Within the Bethe-Salpeter equation (on r2SCAN's bands), rhombohedral GeCl3 [R-3] is found to have a Bethe-Salpeter binding energy E_b of the first singlet exciton of 1.597 eV, an energy of the first bright exciton relative to the lowest singlet exciton of 0.000 meV, a total oscillator strength per unit volume of the lowest-energy bright exciton of 1.63 per nm³ and a ΔE_ST of 900.7 meV.
β-MgMoO4 [C2/m] (gap: G0W0) was studied in the Bethe-Salpeter equation (on r2SCAN's bands), where its Bethe-Salpeter binding energy E_b of the first singlet exciton equals 2.290 eV, its energy of the first non-dark singlet exciton relative to the lowest singlet equals 224 meV and its ΔE_ST equals 522.7 meV.
triclinic Hg3SnF6 [P-1] was studied in the Bethe-Salpeter equation (on r2SCAN's bands), where its Bethe-Salpeter binding energy E_b of the first singlet exciton equals 0.797 eV, its energy of the first bright exciton relative to the lowest singlet exciton equals 0.000 meV, its energy of the first non-dark singlet exciton relative to the lowest singlet equals 0.000 meV, its total oscillator strength per unit volume of the lowest-energy bright exciton equals 6.93 per nm³, its f_osc (first bright exciton, optimal polarization) equals 20.8 per nm³ and its ΔE_ST equals 901.3 meV.
rhombohedral SrCaNH [R3m] (gap: G0W0) was studied in the Bethe-Salpeter equation (on r2SCAN's bands), where its Bethe-Salpeter binding energy E_b of the first singlet exciton equals 0.456 eV, its energy of the first bright exciton relative to the lowest singlet equals 0.000 meV, its energy of the first non-dark singlet exciton relative to the lowest singlet equals 0.000 meV, its total oscillator strength per unit volume of the lowest-energy bright exciton equals 0.22 per nm³ and its f_osc (first bright exciton, optimal polarization) equals 0.3 per nm³.
Within the Bethe-Salpeter equation (on r2SCAN's bands), rhombohedral K3B6O10Br [R3m] (gap: G0W0) is found to have a Bethe-Salpeter binding energy E_b of the first singlet exciton of 1.355 eV, an energy of the first bright exciton relative to the lowest singlet exciton of 0.000 meV, an energy of the first non-dark singlet exciton relative to the lowest singlet of 0.000 meV, a total oscillator strength per unit volume of the lowest-energy bright exciton of 0.89 per nm³, a f_osc (first bright exciton, optimal polarization) of 2.7 per nm³ and a ΔE_ST of 296.9 meV.
Within the Bethe-Salpeter equation (on r2SCAN's bands), monoclinic Rb2SnO2 [P21/m] is found to have a Bethe-Salpeter binding energy E_b of the first singlet exciton of 0.507 eV, an energy of the first bright exciton relative to the lowest singlet exciton of 86 meV, an energy of the first non-dark singlet exciton relative to the lowest singlet of 86 meV, a total oscillator strength per unit volume of the lowest-energy bright exciton of 1.10 per nm³, a f_osc (first bright exciton, optimal polarization) of 3.3 per nm³ and a ΔE_ST of 253.9 meV.
orthorhombic Rb3PO2S2 [Pnma] (gap: G0W0) was studied in the Bethe-Salpeter equation (on r2SCAN's bands), where its Bethe-Salpeter binding energy E_b of the first singlet exciton equals 1.242 eV, its energy of the first bright exciton relative to the lowest singlet exciton equals 4 meV, its energy of the first non-dark singlet exciton relative to the lowest singlet equals 4 meV, its total oscillator strength per unit volume of the lowest-energy bright exciton equals 0.23 per nm³, its f_osc (first bright exciton, optimal polarization) equals 0.7 per nm³ and its ΔE_ST equals 512.4 meV.
tetragonal KAgO [I4/mmm] was studied in the Bethe-Salpeter equation (on r2SCAN's bands), where its Bethe-Salpeter binding energy E_b of the first singlet exciton equals 0.790 eV, its energy of the first bright exciton relative to the lowest singlet exciton equals 331 meV, its energy of the first non-dark singlet exciton relative to the lowest singlet equals 331 meV, its total oscillator strength per unit volume of the lowest-energy bright exciton equals 0.43 per nm³, its f_osc (first bright exciton, optimal polarization) equals 0.6 per nm³ and its ΔE_ST equals 231.7 meV.